| Formula | Symmetry | Theory | Remark | Enthalpy of mixing ΔH_mix from the Fm3̄m end members PtS and PtSe [meV/atom] |
|---|---|---|---|---|
| Pt4Se3S | Pm-3m | DFT (r2SCAN) | doubtful: the cell and its end members may not have kept one structure | 23.11 |